Simulation summary

formula & system & theory & remark & energy relative to Ab Bc stacking [meV per unit cell] & spacing of the atomic planes bounding the van der Waals gap [Å] \\
\hline
a parallel bilayer of BN midway between Ab Bc and Ab Ca stacking & at -2% biaxial strain, sites lettered from the bottom, anions in capitals & optB86b-vdW & not checked against measurements; sensitive to the choice of valence shells & 4.03 & 3.301 \\